First-principles data

Crystal	Symmetry	Case	Functional	Calculated band gap [eV]
ordered In₀.₂Ga₀.₄Al₀.₄Sb	Cm	-	r2SCAN meta-GGA	0.78
Ca₅B₃O₉F	Cm	+1.5% axial strain in the [010] direction	HSE06 hybrid DFT	6.04
HfNi₅	Cmmm	+3% (100) biaxial strain, out-of-plane dimension fixed	rev-vdW-DF2	0.00
ordered MoSe₀.₅Te₁.₅	Pm	+3% axial strain along [100] at fixed cross-section	HSE06+D3(BJ)	0.00
Sn₂Au₄SbBi	I4/mmm	-	DFT (PBEsol)	0.00
SrGeSSe	P4/mmm	-	r2SCAN0	1.85
Zr2TiPt3GeSi2	Imm2	+2.25% shear strain between [010] and [001]	HSE06 hybrid DFT	1.60
Hg₃Zn₃Se₄Te₂	Cm	at 2 GPa	HSE06 hybrid DFT	0.86
ScCuPb	F-43m	-	HSE06 hybrid DFT	0.00
ordered Mg₀.₅Cd₀.₅S₀.₅Te₀.₅	P3m1	+1% axial strain in the [0001] direction	HSE06 hybrid DFT	1.51
ScZrZn₄Ga₂	P-6m2	-	HSE06 hybrid DFT	0.00
Mg₃AlN₃	P4/mmm	-	HISS	0.00